| compound | symmetry | system | theory | remark | electron affinity [eV] |
|---|---|---|---|---|---|
| CdI2-type manganese diiodide | - | 2D slab, 2-layer | LDA | not the ground state | 4.8 |
| Ge2SSe2Sn (11-20) surface | P3m1 | d_slab = 7.9 Å | PBEsol | - | 4.0 |